Calculated properties

Compound	Space group	Case	Method	Result
In5AlAs6 (indium aluminum arsenide)	P3m1	-2.25% uniaxial strain along [1-100]	PET-MAD-S 1.6+D3(BJ) (machine-learned potential)	elastic strain energy 3.087 meV/atom; axial stress under uniaxial loading (tensile positive) -1.652 GPa
MgCdS2 (magnesium cadmium sulfide)	P3m1	-3% uniaxial strain along [1-100]	DFT-PBEsol	elastic strain energy 3.214 meV/atom; axial stress under uniaxial loading (tensile positive) -1.375 GPa
orthorhombic Sb2Se3	Pnma	-1% uniaxial strain along [001]	r²SCAN+D3(BJ)	elastic strain energy 0.303 meV/atom; axial stress under uniaxial loading (tensile positive) -0.360 GPa
CdGeP2 chalcopyrite	-	-3% biaxial strain in the (110) plane	MACE-MPA-0 (machine-learned potential)	elastic strain energy 13.17 meV/atom; avg. in-plane stress (+ = tension) -3.028 GPa
Pb5S2Se2Te	R3m	+2% uniaxial strain along [0001]	AM05	elastic strain energy 1.710 meV/atom; axial stress under uniaxial loading (tensile positive) 1.002 GPa
Zr2Te3SeCl4	Cm	+3% shear strain between [100] and [010]	PET-MAD-S 1.6 (machine-learned potential)	elastic strain energy 2.226 meV/atom; stress in shear 0.754 GPa
alpha-AgGaO2	-	+4.5% shear strain between [1-100] and [11-20]	WC	elastic strain energy 5.855 meV/atom; stress in shear 3.427 GPa
Ag2CdGeS4	I-4	+0.75% biaxial strain in the (001) plane	MACE-MPA-0 (machine-learned potential)	elastic strain energy 0.330 meV/atom; avg. in-plane stress (+ = tension) 0.295 GPa
Ti2AlN MAX phase	-	-0.5% biaxial strain in the (0001) plane	CHGNet 0.3.0 (machine-learned potential)	elastic strain energy 0.635 meV/atom; avg. in-plane stress (+ = tension) -1.529 GPa
Cs2MoO2S2	C2/c	-3.6% biaxial strain in the (001) plane, other dimensions held	r²SCAN+D3(BJ)	elastic strain energy 12.39 meV/atom; avg. in-plane stress (+ = tension) -2.209 GPa
Ni6Ge2Si	P-62m	+1% biaxial strain in the (0001) plane	PET-OMat-S (machine-learned potential)	elastic strain energy 0.246 meV/atom; avg. in-plane stress (+ = tension) 0.376 GPa
Mg2GeO4	Fd-3m	+1% biaxial strain in the (001) plane	DFT (LDA)	elastic strain energy 1.836 meV/atom; avg. in-plane stress (+ = tension) 3.043 GPa